Simulation summary

Ti4H5 [No. 111] ((001) in-plane biaxial strain of -3%) was studied in GGA-PBE, where its unit-cell parameter a equals 4.113 Å, its c-axis lattice parameter equals 4.711 Å, its density equals 4.094 g/cm3, its ⟨d_NN⟩ equals 1.871 Å, its shortest Ti nearest-neighbour distance equals 1.862 Å and its maximum distance from Ti to its first-shell neighbors equals 1.903 Å.
FeMnV2 [No. 123] was studied in GGA-PBEsol, where its unit-cell parameter a equals 2.839 Å, its c-axis lattice parameter equals 5.649 Å, its density equals 7.755 g/cm3 and its ⟨d_NN⟩ equals 2.451 Å.
Within GGA-PBE, a sheet of MoTaSe4 (+1.5% in-plane uniaxial strain perpendicular to the shortest lattice vector) is found to have a unit-cell parameter a of 3.393 Å, a lattice constant b of 5.997 Å, a ⟨d_NN⟩ of 2.572 Å, a thickness between the outermost atoms of 3.339 Å, a shortest Se nearest-neighbour distance of 2.563 Å and a maximum distance from Se to its first-shell neighbors of 2.612 Å.
TaLaBa2O6 [No. 148] ((0001) in-plane biaxial strain of +3%) was studied in GGA-PBE, where its unit-cell parameter a equals 6.386 Å, its c-axis lattice parameter equals 14.57 Å, its density equals 6.686 g/cm3, its ⟨d_NN⟩ equals 2.238 Å, its shortest O nearest-neighbour distance equals 2.037 Å and its maximum distance from O to its first-shell neighbors equals 2.037 Å.